Simulation summary

Q: What does r²SCAN+rVV10//rev-vdW-DF2 give for c-[CCCH2CH2CCHCH2CH2]* + O* → c-[CCCH2CH2CCCH2CH2]* + OH* on Ir(100) (remark: the same calculation in rev-vdW-DF2 missed its lab check)?
A: The activation energy relative to the separately adsorbed reactants is 1.24 eV.